First-principles data

1. BiTeI in Pnma: r2SCAN electronic permittivity 10.30 [measured: BiTeI (P3m1): electronic permittivity = 19 (in the basal plane)]
2. tetragonal LiBO$_{2}$: r2SCAN electronic permittivity 2.81, lowest optical vibration 304 cm⁻¹, highest vibration at Γ, with the longitudinal shift 1208 cm⁻¹, polar coupling factor 1/ε∞ − 1/ε0 0.226